{"formula": "NaYZr₂O₆", "sg": "#38", "xc": "DFT-LDA", "calculated lowest direct bandgap [eV]": 3.749}